Computed values

Task: estimate the rev-vdW-DF2 result for CHC(CH)N on Mo(111) (remark: this method missed its lab check).
Answer: formation energy relative to CH4(g), NH3(g) and H2(g) 2.20 eV

Task: estimate the RPBE//rev-vdW-DF2 result for CHCHC on Ru(10-11) (remark: the same calculation in rev-vdW-DF2 missed its lab check).
Answer: formation energy relative to CH4(g) and H2(g) 3.28 eV

Q: What does optB88-vdW//rev-vdW-DF2 give for CH3CH(CH3)O on Ir(111) (remark: the same calculation in rev-vdW-DF2 missed its lab check)?
A: The formation energy relative to CH4(g), H2O(g) and H2(g) is 1.73 eV.

Task: estimate the HISS result for chlorine interstitial defect in a-In-Zn-O, In/Zn = 5/1 (where at net charge -1 it sits as a chloride ion forming 2.57 Å, 2.68 Å and 2.95 Å Cl–In bonds, electron chemical potential at the CBM, referred to (1/2)Cl2) (remark: a learned potential made the glass; not checked against measurements; one site in one model).
Answer: E_form, charge state -1 -0.53 eV

Task: estimate the HISS result for interstitial molecular N2 in amorphous In2O3 (at the edge of a void, where it stays intact as N2 at net charge 0, neither N attached to a metal, electron chemical potential at the CBM, N2 gas reservoir) (remark: a learned potential made the glass; not checked against measurements; without dispersion; one site in one model).
Answer: E_form, charge state 0 1.21 eV

Task: estimate the HISS result for N on O's site in amorphous InGaZnO4 (at an O site originally bonded to Ga at 1.86 Å, Zn at 1.97 Å, In at 2.21 Å, Fermi level at the conduction band minimum, against ½N2 and ½O2) (remark: a learned potential made the glass; not checked against measurements, and a related check on crystals missed; a single hole may be bound too weakly; one site in one model).
Answer: E_form, charge state 0 4.81 eV

Q: What does HISS give for substitutional Cl on the O site in amorphous In-Ga-O (In:Ga = 2:1) (relative to half a molecule each of Cl2 and O2, electron chemical potential at the CBM, O site with original nearest neighbours Ga at 1.87, 1.89 Å and In at 2.41, 2.47 Å) (remark: a learned potential made the glass; not checked against measurements; one site in one model)?
A: The E_form, charge state +1 is 2.72 eV and the E_form, charge state -1 is 3.53 eV.

Q: What does RPBE//rev-vdW-DF2 give for Co(PF3)2 adsorbed on Si-terminated CoSi2(111) (remark: the same calculation in rev-vdW-DF2 missed its lab check)?
A: The formation energy taking Co(s), HF(g), PH3(g) and H2(g) as the reference states is -3.50 eV.